DFT results

hydroxylated α-cristobalite SiO₂(101) (single silanols, 4.9 OH/nm²), C atom (in C12H21O5Ti; bonded to 3 H and C; C-C 1.49 Å) of the adsorbed product of the step O-Ti(C5Me5)(OMe)2* + O3 → O-Ti(OMe)2(C5Me5O3)* (earlier: Ti(C5Me5)(OMe)3 binds at O-H and loses OMe as MeOH), adsorption density 0.61 nm⁻² / HSE06 ΔSCF on r2SCAN+rVV10 geometries (remark: not checked against measurements; the product may have lower forms) / core-level C 1s binding-energy shift (relative to C bonded to 3 H and C in gaseous Ti(C5Me5)(OMe)3): 0.81 eV